Simulation summary

Sn₂Mg₂SbP₃ in C2, No. 5 | G0W0 with spin-orbit coupling | calculated E_g 1.67 eV